DFT results

According to r2SCAN+U, ScVF6 (space group Fm-3m, #225) has a mean atomic volume of 15.4 Å3/atom.

According to r2SCAN+U+rVV10, CsVI3 (space group P63/mmc) has a modulus of the V atomic spin moment with SO coupling of 2.66 μ_B.

At the r2SCAN+rVV10 level, CaSO4·2H2O gypsum shows a Bader partial charge averaged over Ca sites of 1.68 e, a Bader partial charge averaged over H sites of 0.63 e, a Bader partial charge averaged over S sites of 4.08 e and a Bader partial charge averaged over O sites of -1.38 e.

According to r2SCAN+rVV10, Ba2ICl3 (space group P-4m2) has a Bader partial charge averaged over Ba sites of 1.60 e, a Bader partial charge averaged over I sites of -0.71 e and a Bader partial charge averaged over Cl sites of -0.83 e.